First-principles data

Mg₂ZnSeS₂ (Cmc2₁) was studied in DFT (r2SCAN), where its highest polar longitudinal frequency equals 402 cm-1.